Computed values

- beta-Ga2O3 [C2/m], Be on Ga's site next to Zr on Ga's site, charge +1, spin 1/2, on the Ga site with 4 O at a mean 1.84 Å and the Ga site with 6 O at a mean 2.00 Å, about C1 symmetry, nucleus: Zr with 6 O at 2.02 to 2.16 Å, part of the defect, 4.69 Å from the atom with the most spin: hybrid DFT (HSE06) (remark: the isotropic part is numerically unsure by about 3 MHz; the isotropic part lacks core polarization) ⁹¹Zr principal hyperfine coupling constant of smallest magnitude 0.01 MHz, intermediate-magnitude principal value of the ⁹¹Zr hyperfine tensor 0.03 MHz, A(⁹¹Zr) principal value (largest in magnitude) -0.20 MHz
- monoclinic ZrO2, Y–F complex (YZr–FO), charge -1, spin 1/2, on the O site with 3 Zr at a mean 2.09 Å, about C1 symmetry, nucleus: Zr with 7 O at 2.05 to 2.29 Å, 5.71 Å from the atom with the most spin: hybrid DFT (HSE06) (remark: hardly checked against measurements for such a metal; much of the isotropic part may be the PAW potential's error; the isotropic part is numerically unsure by about 3 MHz; the orbital term is left out, and may be large; the isotropic part lacks core polarization) ⁹¹Zr principal hyperfine coupling constant of smallest magnitude -5.78 MHz, intermediate-magnitude principal value of the ⁹¹Zr hyperfine tensor -6.91 MHz, A(⁹¹Zr) principal value (largest in magnitude) -7.38 MHz
- ordered Hf0.5Zr0.5O2 [Pc], S atom occupying an O lattice site (SO), polar orthorhombic phase, Hf and Zr in alternate (001) planes, charge +3, spin 1/2, on the O site with 2 Hf and 1 Zr at a mean 2.11 Å, about C1 symmetry, nucleus: Zr with 7 O at 1.97 to 2.37 Å, 4.38 Å from the atom with the most spin: hybrid DFT (HSE06) (remark: this charge is never the stable one; the isotropic part is numerically unsure by about 3 MHz; the isotropic part lacks core polarization) ⁹¹Zr principal hyperfine coupling constant of smallest magnitude 0.14 MHz, intermediate-magnitude principal value of the ⁹¹Zr hyperfine tensor 0.32 MHz, A(⁹¹Zr) principal value (largest in magnitude) -14.0 MHz